Calculated properties

| Compound | Method | Remark | Thermochemical onset at 0 K [eV] |
|---|---|---|---|
| WH⁺ formation from gas-phase WHCl (e⁻ + WHCl → WH⁺ + Cl + 2e⁻) | CCSD(T)//ωB97X-D3(BJ) | not checked against measurements | 12.28 |
| the gas-phase dissociative ionization e⁻ + TeCl(SMe) → TeCl + SMe⁺ + 2 e⁻ | B2GP-PLYP-D3(BJ)//ωB97X-D3(BJ) | not checked against measurements | 11.33 |
| dissociative attachment process e + CHBrI2 → I + CHBrI⁻ in the gas phase | CCSD(T)//ωB97X-D3(BJ) | not checked against measurements | 0.05 |
| the gas-phase dissociative ionization e⁻ + GaCl2(AsH3) → GaCl2 + AsH3⁺ + 2 e⁻ | PBE0-D3(BJ)//ωB97X-D3(BJ) | not checked against measurements | 10.10 |
| dissociative attachment process e + HCHO → O + CH2⁻ in the gas phase | PBE0-D3(BJ)//ωB97X-D3(BJ) | not checked against measurements | 6.94 |
| the gas-phase dissociative electron attachment e⁻ + PHBr2 → PHBr + Br⁻ | ωB97M-V//ωB97X-D3(BJ) | not checked against measurements | -0.59 |
| gas-phase dissociative ionization e⁻ + TiMeCl → TiCl + CH3⁺ + 2 e⁻ | ωB97M-V//ωB97X-D3(BJ) | not checked against measurements | 12.49 |
| gas-phase ion-pair dissociation e⁻ + IrOF3 → IrOF2⁺ + F⁻ + e⁻ | CCSD(T)//ωB97X-D3(BJ) | not checked against measurements; some of this molecule's thresholds have a large triples correction | 9.99 |